Simulation summary

According to one-shot HSE06 on r2SCAN+rVV10 orbitals and geometries, a slab model of the antipolar orthorhombic Pbca ZrO2 (100) surface (free-standing, 6 cation layers) (Miller indices refer to a 10.1 × 5.3 × 5.1 Å cell, 1 O per 27 Å² cell on each surface replaced by 2 Cl each) (remark: not checked against measurements; the k-mesh can miss a band edge) has an ionisation energy (mean of both faces) of 8.49 eV, an electron affinity (mean of both faces) of 4.24 eV and a calculated band gap (counting any surface states) of 4.25 eV.
According to r2SCAN+rVV10, a substrate-free HfO2 film 6 cation layers thick, cut parallel to the (010) plane of the monoclinic P21/c crystal (double-sided H2O adsorption, 3 per side per 26 Å² cell) (remark: the same calculation in HSE06 missed its lab check; some molecules are loosely bound and turn easily; sensitive to the arrangement of H; the k-mesh can miss a band edge) has an ionisation energy (from the bulk band edge, mean of both faces) of 5.71 eV.
At the r2SCAN+rVV10 level, a substrate-free Hf0.5Zr0.5O2 film 8 cation layers thick, cut parallel to the (-101) plane of the monoclinic P21/c crystal (hafnium and zirconium occupying alternate planes, 3 H2O added to each face of the 35 Å² cell) (remark: not checked against measurements; sensitive to the arrangement of H; the k-mesh can miss a band edge) shows an ionisation energy (mean of both faces) of 6.39 eV, an electron affinity (mean of both faces) of 1.98 eV and a calculated band gap (counting any surface states) of 4.41 eV.